Simulation summary

When a Zn atom (bonded to 4 O at 1.88 to 2.37 Å) in amorphous InGaZnO4 of low density (5.24 g/cm³) (defect-free, quenched sample 7) is calculated with r²SCAN with semicore states (remark: such values missed their lab check; a learned potential made the glass), the ⁶⁷Zn quadrupolar coupling constant C_Q is 51.6 MHz.